HISS predicts that a C dangling bond (backed by three Si, a C adatom over a second-layer C) near the interface of nitrided SiO2 on the polar faces of 4H-SiC (0.5 Å into the amorphous SiO2 from interface 1, the Si face, (0001), of 4H-SiC against nitrided SiO2, total charge +1, reaction: C-H + H on an anion → bare C + H2) (remark: one path at one site in one model; the bonds that change differ from those named; an end point may not be fully relaxed; more than one step, with one saddle converged; the path dips below its start; the reactants have a lower arrangement; the same calculation in HSE06 missed its lab check) has an energy barrier from the initial state to the transition state of 1.30 eV.
HSE06 predicts that a Si dangling bond (backed by three Si, a centre of the Pb family) near the interface of SiO₂/Si(110) (0.8 Å into the Si from interface 2, total charge 0, reaction: Si• + H2 → Si-H + H) (remark: one path at one site in one model; the released atom ends up bonded, not free; this method missed its lab check) has an energy barrier from the initial state to the transition state of 1.01 eV, an energy of the transition state relative to the final state of 0.35 eV and a total-energy change from initial to final state of 0.66 eV.
RPBE predicts that a Si dangling bond (backed by two Si and one O) near the interface of SiO2 on Si0.75Ge0.25(001) strained to Si (0.7 Å into the Si0.75Ge0.25 from interface 2, total charge 0, reaction: Si• + H2O → Si-OH + H) (remark: one path at one site in one model; the released atom ends up bonded, not free; not checked against measurements) has an energy barrier from the initial state to the transition state of 0.06 eV, an energy of the transition state relative to the final state of 1.05 eV and a total-energy change from initial to final state of -0.99 eV.
r²SCAN gives an N dangling bond (backed by two Ga and one Al) near the interface of Al2O3 on Al0.25Ga0.75N(0001) (1.1 Å into the Al0.25Ga0.75N from interface 2, the N face, (000-1), of Al0.25Ga0.75N against Al2O3, total charge 0, reaction: N• + H2 → N-H + H) (remark: one path at one site in one model; the start was held apart, and is no minimum; a doubtful saddle; no saddle lies above both ends; not checked against measurements) an energy barrier from the initial state to the transition state of 0.00 eV.
HSE06 predicts that oxygen vacancy (V_O) close to the interface between amorphous Al₂O₃ and amorphous In₃GaZn₂O₈ (1.4 Å into the amorphous Al2O3 from interface 2, total charge +1, reaction: H in the O vacancy → the vacancy + H on a nearby anion) (remark: one path at one site in one model; not checked against measurements) has an energy barrier from the initial state to the transition state of 1.98 eV.
HSE06 predicts that an O vacancy near the amorphous-Al₂O₃/bixbyite-In₂O₃(001) interface (5.2 Å into the amorphous Al2O3 from interface 1, total charge +2, reaction: H in the O vacancy + H on a nearby anion → the vacancy + H2) (remark: one path at one site in one model; not checked against measurements) has an energy barrier from the initial state to the transition state of 0.68 eV, an energy of the transition state relative to the final state of 0.31 eV and a total-energy change from initial to final state of 0.37 eV.
HSE06 gives Si dangling bond with two Si and one O back bonds near the interface of Si(001) with a HfO₂/SiO₂ stack (0.5 Å into the Si from interface 4, the lower (001) face of Si against SiO2, total charge 0, reaction: Si-H + H2S → Si-SH + H2) (remark: one path at one site in one model; not checked against measurements) an energy barrier from the initial state to the transition state of 1.67 eV.
HSE06 predicts that near-interface Si dangling bond (back bonds: 2 N, 1 O) in Si₂N₂O on Si(001) (3.4 Å into the amorphous Si2N2O from interface 2, total charge 0, reaction: Si-H → bare Si + H on a nearby anion) (remark: one path at one site in one model; a route with other bond changes is lower; not checked against measurements) has an energy barrier from the initial state to the transition state of 2.94 eV and an energy of the transition state relative to the final state of 0.36 eV.
HSE06 predicts that oxygen vacancy (V_O) close to the interface between amorphous Al₂O₃ and amorphous InGa₃Zn₂O₈ (0.7 Å into the amorphous Al2O3 from interface 1, total charge +1, reaction: H in the O vacancy → the vacancy + H on a nearby anion) (remark: one path at one site in one model; not checked against measurements) has an energy barrier from the initial state to the transition state of 2.58 eV, an energy of the transition state relative to the final state of 0.26 eV and a total-energy change from initial to final state of 2.33 eV.
HSE06 gives an O vacancy near the interface of Al2O3 on Ge(001) (0.4 Å into the amorphous Al2O3 from interface 1, the upper (001) face of Ge against Al2O3, total charge +1, reaction: H in the O vacancy → the vacancy + H on a nearby anion) (remark: one path at one site in one model; an end point may not be fully relaxed; may include a change elsewhere in the stack; more than one step, with one saddle converged; not checked against measurements) an energy barrier from the initial state to the transition state of 1.40 eV.
HSE06 predicts that Si dangling bond back-bonded to one Ge, one O and one Si near the interface of HfO₂/SiO₂ on Si₀.₇₅Ge₀.₂₅(001) pseudomorphically strained to Si (0.6 Å into the Si0.75Ge0.25 from interface 1, the upper (001) face of Si0.75Ge0.25 against SiO2, total charge 0, reaction: Si• + HF → Si-F + H) (remark: one path at one site in one model; the released atom ends up bonded, not free; an end point may not be fully relaxed; the reactants have a lower arrangement; not checked against measurements) has an energy barrier from the initial state to the transition state of 1.00 eV and a total-energy change from initial to final state of -0.80 eV.
HSE06 predicts that a Si dangling bond (backed by three C) near the interface of Al2O3 on 4H-SiC(0001) (0.8 Å into the 4H-SiC from interface 1, the Si face, (0001), of 4H-SiC against Al2O3, total charge 0, reaction: Si-H → bare Si + H in a nearby bond) (remark: one path at one site in one model; the bonds that change differ from those named; this method missed its lab check) has an energy barrier from the initial state to the transition state of 4.21 eV, an energy of the transition state relative to the final state of 0.42 eV and a total-energy change from initial to final state of 3.79 eV.
HSE06 predicts that a Si dangling bond (backed by two Si and one O) near the interface of HfO2 on Si(001) (0.4 Å into the Si from interface 1, the upper (001) face of Si against HfO2, total charge 0, reaction: Si-H → bare Si + H on a nearby anion) (remark: one path at one site in one model; this method missed its lab check) has an energy barrier from the initial state to the transition state of 1.76 eV.
RPBE predicts that an O vacancy near the interface of Si4O5N2 on Si(001) (4.7 Å into the amorphous Si4O5N2 from interface 1, total charge 0, reaction: among the atoms of Si-Si + H2, a step that breaks H-H and forms Si-H and Si-H) (remark: one path at one site in one model; a more direct path may be much lower; may include a change elsewhere in the stack; not checked against measurements) has an energy barrier from the initial state to the transition state of 1.29 eV and an energy of the transition state relative to the final state of 3.49 eV.
RPBE predicts that near-interfacial oxygen vacancy in the Al₂O₃/GaN(0001) system (0.8 Å into the amorphous Al2O3 from interface 1, the Ga face, (0001), of GaN against Al2O3, total charge 0, reaction: the O vacancy + H2 → 2 H on its cations) (remark: one path at one site in one model; not checked against measurements) has an energy barrier from the initial state to the transition state of 1.30 eV, an energy of the transition state relative to the final state of 1.98 eV and a total-energy change from initial to final state of -0.68 eV.
HISS predicts that oxygen vacancy (V_O) close to the interface between amorphous Al₂O₃ and amorphous InGaZnO₄ (5.1 Å into the amorphous Al2O3 from interface 2, total charge 0, reaction: the O vacancy + H2 → 2 H on its cations) (remark: one path at one site in one model; not checked against measurements) has an energy barrier from the initial state to the transition state of 0.69 eV, an energy of the transition state relative to the final state of 1.92 eV and a total-energy change from initial to final state of -1.23 eV.
HSE06 predicts that a germanium dangling bond back-bonded to three germanium atoms near the interface of GeO₂ with Ge(001) (1.5 Å into the Ge from interface 2, total charge 0, reaction: Ge• + H2 → Ge-H + H) (remark: one path at one site in one model; the released atom ends up bonded, not free; more than one step, with one saddle converged; not checked against measurements) has an energy barrier from the initial state to the transition state of 1.35 eV.
r²SCAN predicts that host O atom near the interface of a-SiO₂ on a-InGaZnO₄ (2.2 Å into the amorphous InGaZnO4 from interface 2, total charge +1, reaction: O-H → H on another O, sought towards the channel's middle) (remark: one path at one site in one model; not checked against measurements) has an energy barrier from the initial state to the transition state of 0.65 eV.
HSE06 predicts that host O atom near the interface of a-HfO₂ on a-In₃GaZn₂O₈ (1.1 Å into the amorphous HfO2 from interface 1, total charge +1, reaction: O-H → H on another O, sought towards the channel's middle) (remark: one path at one site in one model; not checked against measurements) has an energy barrier from the initial state to the transition state of 1.12 eV, an energy of the transition state relative to the final state of 0.47 eV and a total-energy change from initial to final state of 0.64 eV.
HSE06 gives a near-interface N dangling bond with three Ga back bonds for Si₃N₄ on polar-oriented GaN (0.8 Å into the GaN from interface 2, the N face, (000-1), of GaN against Si3N4, total charge +1, reaction: N-H + H on an anion → bare N + H2) (remark: one path at one site in one model; a doubtful saddle; no saddle lies above both ends; a lower spin state wasn't relaxed; not checked against measurements) an energy barrier from the initial state to the transition state of 5.76 eV.
HSE06 predicts that oxygen vacancy (V_O) close to the interface between amorphous HfO₂ and amorphous InGaZn₄O₇ (1.8 Å into the amorphous HfO2 from interface 1, total charge +2, reaction: H in the O vacancy + H on a nearby anion → the vacancy + H2) (remark: one path at one site in one model; may include a change elsewhere in the stack; the reactants have a lower arrangement; not checked against measurements) has an energy barrier from the initial state to the transition state of 0.09 eV and a total-energy change from initial to final state of -0.71 eV.
HSE06 gives a regular Al-O bond near the interface of Al2O3 on As-terminated In0.5Ga0.5As(001) (1.0 Å into the amorphous Al2O3 from interface 1, the upper As-terminated (001) face of In0.5Ga0.5As against Al2O3, total charge 0, reaction: Al-O + HF → Al-F + H-O) (remark: one path at one site in one model; the bonds that change differ from those named; not checked against measurements) an energy barrier from the initial state to the transition state of 1.12 eV, an energy of the transition state relative to the final state of 0.80 eV and a total-energy change from initial to final state of 0.32 eV.
RPBE gives a regular Hf-O bond near the interface of monoclinic HfO2(001) on amorphous SiO2 (0.3 Å into the monoclinic HfO2 from interface 1, total charge 0, reaction: Hf-O + H2O → Hf-OH + H-O) (remark: one path at one site in one model; not checked against measurements) an energy barrier from the initial state to the transition state of 1.32 eV, an energy of the transition state relative to the final state of 0.75 eV and a total-energy change from initial to final state of 0.57 eV.
HISS gives oxygen vacancy (V_O) close to the interface between amorphous HfO₂ and amorphous InGa₃Zn₂O₈ (0.7 Å into the amorphous InGa3Zn2O8 from interface 1, total charge 0, reaction: the O vacancy + H2 → 2 H on its cations) (remark: one path at one site in one model; an end point may not be fully relaxed; may include a change elsewhere in the stack; not checked against measurements) an energy barrier from the initial state to the transition state of 1.56 eV.
LC-ωPBE gives a Si dangling bond (backed by two Si and one Ge, a model of the Pb1 centre) near the interface of SiO2 on Si0.5Ge0.5(001) strained to Si (1.0 Å into the Si0.5Ge0.5 from interface 1, total charge 0, reaction: Si• + H2 → Si-H + H) (remark: one path at one site in one model; the same calculation in HSE06 missed its lab check) an energy barrier from the initial state to the transition state of 1.19 eV, an energy of the transition state relative to the final state of 0.20 eV and a total-energy change from initial to final state of 0.99 eV.
r2SCAN+rVV10 predicts that a regular Si-Si bond near the interface of SiO2 on relaxed Si0.25Ge0.75(001) (0.7 Å into the Si0.25Ge0.75 from interface 2, total charge 0, reaction: Si-Si + H2 → Si-H + H-Si) (remark: one path at one site in one model; a route with other bond changes is lower; not checked against measurements) has an energy barrier from the initial state to the transition state of 1.57 eV and an energy of the transition state relative to the final state of 1.95 eV.
RPBE predicts that oxygen vacancy (V_O) close to the interface between amorphous HfO₂ and amorphous InGaZnO₄ (0.5 Å into the amorphous InGaZnO4 from interface 2, total charge 0, reaction: the O vacancy + H2 → 2 H on its cations) (remark: one path at one site in one model; the H2 is bound to the site; the start is hardly a minimum; the reactants have a lower arrangement; not checked against measurements) has an energy barrier from the initial state to the transition state of 0.07 eV and a total-energy change from initial to final state of -0.32 eV.